DFT results

r2SCAN+rVV10 run on K2PtSe2 (Immm) finished: density = 5.43 g/cm3, signed distance to the hull of all other phases (positive above) = -98 meV/atom, E_coh = 3.74 eV/atom
r2SCAN run on KAuO (I4/mmm) finished: density = 6.44 g/cm3, signed distance to the hull of all other phases (positive above) = -67 meV/atom, E_coh = 3.33 eV/atom
r2SCAN+rVV10 run on O2Te (Fdd2) finished: density = 5.74 g/cm3, signed distance to the hull of all other phases (positive above) = 21 meV/atom, E_coh = 3.83 eV/atom; vs lab value: O2Te (P41212): cohesive energy = 241.8 kcal/mol; O2Te (phase not stated): density = 5.91 g/cm³ (one of two forms listed, form not named)
r2SCAN+rVV10 run on Co3Fe3Ge2 (P-4m2) finished: density = 8.95 g/cm3, signed distance to the hull of all other phases (positive above) = 9 meV/atom, E_coh = 4.92 eV/atom, electronic DOS g(EF) = 0.29 per eV per atom
r2SCAN+rVV10 run on Tl3Hg3ScO3 (C2/m) finished: density = 10.43 g/cm3, E_coh = 3.46 eV/atom
vdW-DF-cx run on P2Se6Zn2 (R-3) finished: density = 4.95 g/cm3
r2SCAN run on Be4CMgN2 (R-3m) finished: density = 2.86 g/cm3, signed distance to the hull of all other phases (positive above) = 11 meV/atom, E_coh = 5.12 eV/atom
r2SCAN run on Na6O7Si2 (P1) finished: density = 2.65 g/cm3, signed distance to the hull of all other phases (positive above) = 63 meV/atom, E_coh = 4.70 eV/atom